We ran DFT-r2SCAN on Mg2TaBO6 (Pnma) and found that its V/N is 9.9 Å³ per atom.

We ran DFT-r2SCAN on the (101) surface of Ni7O8 (Cmmm) and found that its γ_surf is 1.11 J m-2.

When MgBe₃O₄ (Pmn2₁) is calculated with DFT-HSE06, the calculated Eg (direct) is 7.75 eV, the crystallographic density Dx is 3.04 g/cm^3 and the E_hull (compound itself excluded from the hull) is 72 meV/atom.

We ran r²SCAN+U+rVV10 on Ca₄Ag₇Co₁₅Mn₆O₄₂ (P3) (remark: the magnetic order is undecided) and found that its total magnetic moment per atom is 0.24 μB/atom.

We ran DFT-PBEsol on LaCu₃O₄ (Pm3̄n) and found that its incompressibility is 171 GPa.

In the lab, BaTiO3 (P4mm) shows a shear modulus of 38 GPa (ceramic, 298 K, about 99% dense, ultrasonic) and a Young's modulus of 110 GPa. We ran DFT-r2SCAN on 6H-barium titanate and found that its modulus of rigidity is 85 GPa and its modulus of elasticity is 216 GPa.

We ran DFT-r2SCAN on Na7EuBe8SiO4(AsO4)7 (C2) (remark: the magnetic order is undecided) and found that its maximum on-site magnetic moment is 6.73 μB, its μ_0M_s is 0.12 T and its energy change from FM to the most stable non-FM ordering is 0.0 meV per magnetic atom.

When La₂ThScNi₂ (Pmm2) is calculated with DFT-r2SCAN, the total magnetic moment per atom is 0.11 μB/atom.

We ran vdW-DF3-opt2 on the (0001) surface of Sn3Ta2S4 (R-3m) and found that its work function is 3.51 eV.

We ran DFT-r2SCAN on Mn₂Fe₆GeAs₇ (Pm) and found that its V/N is 14.6 Å³ per atom.

We ran DFT-r2SCAN on a neutral Ti vacancy (VTi) in TiNi₂Rh (P4/mmm) and found that its change in total cell magnetization due to one vacancy is 2.31 μB.

We ran r²SCAN+rVV10, against HSE06's band edges on a H interstitial (Hᵢ) in Ta₃SeI₄Br₃ (P6₃mc) and found that its defect donor level below the conduction band edge is 1.10 eV, its energy of the defect's acceptor level (E_VBM = 0) is 1.28 eV and its deepest defect level measured from the nearest band edge is 0.46 eV.